We ran DFT (PBEsol) on BaCaNi4P4 [P4/mmm] (wavelength: 800, thickness: 10) and found that its minimum plasma energy over polarizations is 2.56 eV, its second-largest principal plasma energy ħω_p as a fraction of the largest is 1, its reflectance R at λ = 800 nm is 59 %, its quasi-static Q_LSPR (−ε1/ε2) at 800 nm is 0.89, its L* colour parameter is 71 and its CIELAB a* is -11.